First-principles data

transition-state theory on rev-vdW-DF2//r²SCAN+rVV10 predicts that the reaction GeCl4(g) → GeCl3* + Cl* (dissociative adsorption) at the two atoms of one dimer (bare Si and bare Si) on H-terminated Si(001)-(2×1) except at the reaction site (2.36 nm² surface cell) (remark: r2SCAN+rVV10 missed its lab check on barriers) has a log10 of the rate of crossing the barrier in s⁻¹ (from the gas at 1 Torr, per free site, 400 °C) of 2.8, a log10 of the rate of crossing the barrier in s⁻¹ (from the gas at 1 Torr, per free site, 600 °C) of 2.6, a log10 of the rate of crossing the barrier in s⁻¹ (from the gas at 1 Torr, per free site, 800 °C) of 2.5, a log10 of the rate of crossing the barrier in s⁻¹ (from the gas at 1 Torr, per free site, 1000 °C) of 2.5, a log10 of the rate constant of crossing the barrier in s⁻¹ (from the adsorbed state, 400 °C) of 11.0 and a log10 of the rate constant of crossing the barrier in s⁻¹ (from the adsorbed state, 600 °C) of 11.3.

transition-state theory on rev-vdW-DF2//r²SCAN+rVV10 predicts that the etch step (*O)Si(CH3)3 + HCl(g) → (*O)SiCl(CH3)2 + CH4(g) (HCl replacing CH3) on trimethylsilylated α-cristobalite SiO$_2$(101) with 2.4 OSiMe3 and 2.4 OH per nm² (1.63 nm² surface cell) (remark: r2SCAN+rVV10 missed its lab check on barriers) has a log10 of the rate of crossing the barrier in s⁻¹ (from the gas at 1 Torr, per free site, 25 °C) of -20.6, a log10 of the rate of crossing the barrier in s⁻¹ (from the gas at 1 Torr, per free site, 250 °C) of -10.8, a log10 of the rate of crossing the barrier in s⁻¹ (from the gas at 1 Torr, per free site, 600 °C) of -5.5, a log10 of the rate constant of crossing the barrier in s⁻¹ (from the adsorbed state, 25 °C) of -17.8, a log10 of the rate constant of crossing the barrier in s⁻¹ (from the adsorbed state, 250 °C) of -5.0 and a log10 of the rate constant of crossing the barrier in s⁻¹ (from the adsorbed state, 600 °C) of 1.8.

transition-state theory on RPBE//r²SCAN+rVV10 predicts that the reaction GeH4(g) → GeH3* + H* (dissociative adsorption) at the two atoms of one dimer (bare Ge and bare Ge) on clean strained Ge(001)-(2×1), ε$_∥$ = +1.5% (2.64 nm² surface cell) (remark: r2SCAN+rVV10 missed its lab check on barriers) has a log10 of the rate of crossing the barrier in s⁻¹ (from the gas at 1 Torr, per free site, 300 °C) of -3.3, a log10 of the rate of crossing the barrier in s⁻¹ (from the gas at 1 Torr, per free site, 400 °C) of -2.4 and a log10 of the rate of crossing the barrier in s⁻¹ (from the gas at 1 Torr, per free site, 500 °C) of -1.7.

transition-state theory on rev-vdW-DF2//r²SCAN+rVV10 predicts that the reaction H2(g) + Cl* → H* + HCl(g) (exchange with a surface group; the two bonds swap partners) at a surface Si atom on chlorine-covered silicon (001)-2×1 surface with a single subsurface germanium atom immediately under the reacting site (2.36 nm² surface cell) (remark: not checked against measurements) has a log10 of the rate of crossing the barrier in s⁻¹ (from the gas at 1 Torr, per free site, 400 °C) of -10.4, a log10 of the rate of crossing the barrier in s⁻¹ (from the gas at 1 Torr, per free site, 600 °C) of -7.0, a log10 of the rate of crossing the barrier in s⁻¹ (from the gas at 1 Torr, per free site, 800 °C) of -4.9 and a log10 of the rate of crossing the barrier in s⁻¹ (from the gas at 1 Torr, per free site, 1000 °C) of -3.4.

transition-state theory on RPBE//r²SCAN+rVV10 predicts that the etch step (*N)2SiF2 + COF2(g) → (*N)SiF3 + *N(COF) (COF2 breaking the Si-N back bond; once the site has reacted with 1 HF) on amorphous Si$_3$N$_4$ surface bearing 4.3 fluorine atoms and 4.3 NH groups per square nanometer (at the silicon atom that originally has 1.58 and 1.58 Å Si-F bonds and 1.72 and 1.74 Å Si-N bonds, losing the 1.72 Å bond, 1.16 nm² per cell) (remark: r2SCAN+rVV10 missed its lab check on barriers; its edge-sharing tetrahedra may be unusually reactive; one patch of a glass that a learned potential made; one site of one small amorphous model; the surface is metastable, as it has a lower form) has a log10 of the rate of crossing the barrier in s⁻¹ (from the gas at 1 Torr, per free site, 25 °C) of -25.0, a log10 of the rate of crossing the barrier in s⁻¹ (from the gas at 1 Torr, per free site, 250 °C) of -14.3 and a log10 of the rate of crossing the barrier in s⁻¹ (from the gas at 1 Torr, per free site, 600 °C) of -8.4.

transition-state theory on rev-vdW-DF2//r²SCAN+rVV10 gives the reaction SiH2Cl2(g) + H* → SiH2Cl* + HCl(g) (exchange with a surface group; the two bonds swap partners) at a surface Si atom on hydrogen-terminated 4H-SiC(0001) surface (0.98 nm² surface cell) (remark: not checked against measurements) a log10 of the rate of crossing the barrier in s⁻¹ (from the gas at 1 Torr, per free site, 1100 °C) of -7.7, a log10 of the rate of crossing the barrier in s⁻¹ (from the gas at 1 Torr, per free site, 1350 °C) of -6.0 and a log10 of the rate of crossing the barrier in s⁻¹ (from the gas at 1 Torr, per free site, 1600 °C) of -4.8.